Simulation summary

A neutral nitrogen vacancy defect (v_N) (site 4 of 4) in rhombohedral ordered Y₃Sc₀.₅Ga₀.₅N₄ (R3̄m, No. 166) (48-atom supercell, referenced to the pure elements) was studied in HSE06 (remark: doubtful: it includes the strain energy of another functional's geometry), where its defect formation energy equals 3.7 eV.
A lead atom occupying a strontium lattice site (Pb_Sr) in tetragonal Sr₂CaInN (P4/mmm, No. 123) (1 out of 16) was studied in r²SCAN+SOC, where its electronic DOS in a window of about ±0.4 eV centered on the Fermi energy equals 0.727 states/eV per atom.
A sulfur atom occupying a nitrogen lattice site (S_N) (site 2 of 2) in 413 MAX phase Ti₄AlN₃ (with 4.17% sulfur) was studied in r²SCAN (remark: doubtful), where its M_tot per cell equals 0.950 μ_B.
The (100) surface of Hf2Ti2BiSb (I4mm) (5.9 Å film) was studied in HISS (remark: doubtful: the cells may differ in a second way, such as a distortion that only some of them made, so their differences needn't come from the stated change), where its work function φ equals 4.0 eV.
trigonal ScGa₂Al₃N₆ (P3m1, No. 156) was studied in GW (G₀W₀@HSE06), where its calculated maximum gap around the Fermi energy equals 4.492 eV and its calculated ε(lowest unoccupied) − ε(highest occupied) equals 4.492 eV.
A (1 0 1) slab of tetragonal RbMnP (P4/nmm, No. 129) (14.5-Å-thick slab) was studied in r²SCAN (remark: doubtful), where its electronic DOS in a window of about ±0.2 eV centered on the Fermi energy equals 0.530 states/eV per atom and its spin polarization near E_F equals -11.75 %.
Within rVV10, a 2D slab of rhombohedral HfSn₂Se₆ (R3̄, No. 148) (number of layers: 2) is found to have a cleavage energy of 0.4 J m⁻².
Ge substituting for Sb in Na2ScSbSe4 (P2/m) (1 in 4) was studied in r²SCAN, where its a-axis lattice constant equals 6.990 Å, its b-axis length equals 3.985 Å, its lattice constant c equals 7.275 Å, its average bond length at the dopant site (6 nearest neighbors) equals 2.757 Å and its volumetric strain based on volume per atom equals -1.640 %.
Within r²SCAN, a (112̄0) slab of rhombohedral Ti₃InS₆ (R3̄, No. 148) (5.8-Å-thick slab) is found to have a ⟨d_NN⟩ of 2.367 Å, a slab thickness between the outermost nuclei of 4.290 Å and a shortest interatomic distance of 2.276 Å.
Within vdW-DF3-opt1, CrSi2-type NbGe₂ is found to have an electronic DOS in a window of about ±0.4 eV centered on the Fermi energy of 0.359 states/eV per atom.
Within HSE06, a (1 0 0) slab of tetragonal TaW₆ (I4/mmm, No. 139) (4.8-Å-thick slab) is found to have a calculated bandgap energy of 0.0 eV.
Within PBEsol, monoclinic CaLaGeSn (C2, No. 5) is found to have a calculated bandgap energy of 0.0 eV.
Within HSE06, a (1 0 0) slab of monoclinic Cd₂SnO₄ (C2/m, No. 12) (10.0-Å-thick slab) is found to have a ⟨d_NN⟩ of 2.071 Å, a slab thickness between the outermost nuclei of 7.702 Å and a shortest interatomic distance of 1.994 Å.
A neutral titanium vacancy defect (v_Ti) (next to 4 O) in tetragonal Ti₈CO₄ (P4̄m2, No. 115) (26-atom supercell, referenced to the pure elements) was studied in LDA (remark: doubtful: it includes the strain energy of another functional's geometry), where its defect formation energy equals 1.9 eV.
Within PET-OMat-S (machine-learned potential), the (10-10) surface of La6Co2Ni (P-31m) (11.9 Å film) is found to have a surface energy of 0.8 J m⁻².
A (1 0 0) slab of orthorhombic KCd₂F₅ (Immm, No. 71) (5.2-Å-thick slab) was studied in HISS, where its calculated bandgap energy equals 5.8 eV.